According to LAK on r²SCAN geometries, an O atom (neighbours Ga at 1.94 Å (which has 4 O), In at 2.10 Å (4 O), In at 2.11 Å (5 O); 3.02 Å from the defect) at an O vacancy (charge +1; the missing O was bonded to 3 In; nearest metals In at 1.8 Å, In at 2.0 Å, In at 2.2 Å, Zn at 3.2 Å and Zn at 3.4 Å) in amorphous InGaZnO4 of low density (4.75 g/cm³) (remark: a learned potential made the glass; this form is never the stable one in HSE06) has a s-orbital spin population in the atom's PAW sphere of 0.008 electrons and a p-electron spin moment of the atom within its PAW sphere of 0.065 electrons. According to DFT-r2SCAN, an In atom (neighbours O at 2.11, 2.13, 2.16, 2.18 and 2.34 Å; nearest metal Zn at 2.96 Å; 2.08 Å from the defect) with the most spin in its sphere at an O vacancy (charge +1; the missing O was bonded to 3 In and 1 Zn; nearest metals In at 2.1 Å, Zn at 2.2 Å, In at 2.2 Å, In at 2.6 Å and Ga at 3.3 Å) in amorphous In-Ga-Zn oxide (In:Ga:Zn = 2:1:1) (remark: a learned potential made the glass; it may ionize in a larger cell; this form is never the stable one in HSE06) has a s-orbital spin population in the atom's PAW sphere of 0.051 electrons, a p-electron spin moment of the atom within its PAW sphere of 0.035 electrons and an atomic d spin population ρ<sub>d</sub> within the PAW radius of 0.008 electrons.